DFT results

We ran r2SCAN+U on BaV6O16 (Cm) and found that its shear modulus of elasticity is 14 GPa and its E is 37 GPa.